Crystal	Space group	Theory	Result
BaMg5Si2	#71	r²SCAN	Bader partial charge averaged over Ba sites 1.14 e; Bader partial charge averaged over Si sites -3.18 e
Ca6SeS5	C2/m	r²SCAN	Bader partial charge averaged over Ca sites 1.52 e; Bader partial charge averaged over Se sites -1.48 e; Bader partial charge averaged over S sites -1.53 e